First-principles data

crystal	symmetry	system	method	work function φ [eV]
Ga2MoNb2 (100) surface	P4/mbm, No. 127	13.5 Å slab	HISS	4.3